We ran PET-MAD-S 1.6 (machine-learned potential) on Al₄B₃N₃As₄ [R3m] and found that its lowest optical phonon at the zone centre (negative if imaginary) is -29.02 cm⁻¹.

When NiMo₂Ta [R3̄m] is calculated with PET-OMat-S (machine-learned potential), the lowest optical phonon at the zone centre (negative if imaginary) is -49.64 cm⁻¹.

When NbCu3 [Pm-3m] is calculated with r²SCAN (remark: doubtful), the lowest optical phonon at the zone centre (negative if imaginary) is 105.2 cm⁻¹.

When Cd3SbCl3 [Pm] is calculated with GGA-PBEsol, the lowest optical phonon at the zone centre (negative if imaginary) is 24.50 cm⁻¹.

When body-centered tetragonal NbO₂ [I4₁/a] (+0.5% biaxial strain in the (001) plane) is calculated with GGA-PBEsol, the lowest optical phonon at the zone centre (negative if imaginary) is 68.83 cm⁻¹.

When Ga₆AsBi₅ [C222] is calculated with PET-MAD-S 1.6 (machine-learned potential), the lowest optical phonon at the zone centre (negative if imaginary) is 45.87 cm⁻¹.

We ran PET-OMat-S (machine-learned potential) on NiCo₄RuTi₄ [P4/mmm] and found that its lowest optical phonon at the zone centre (negative if imaginary) is 65.64 cm⁻¹.

When V₄ZrSe₁₀ [P3̄m1] is calculated with rVV10, the lowest optical phonon at the zone centre (negative if imaginary) is 17.55 cm⁻¹.

We ran r2SCAN+D3(BJ) on C₄₆H₄₄N₆S₂ [P1̄] and found that its lowest optical phonon at the zone centre (negative if imaginary) is 35.77 cm⁻¹.

When FeCr₂ [Cmcm] is calculated with MEAM (force field), the lowest optical phonon at the zone centre (negative if imaginary) is 118.3 cm⁻¹.

We ran PET-MAD-S 1.6 (machine-learned potential) on SnY₄N₅ [I4/m] and found that its lowest optical phonon at the zone centre (negative if imaginary) is 63.74 cm⁻¹.

We ran PET-MAD-S 1.6 (machine-learned potential) on VHf₂B₆ [P6/mmm] and found that its lowest optical phonon at the zone centre (negative if imaginary) is 184.1 cm⁻¹.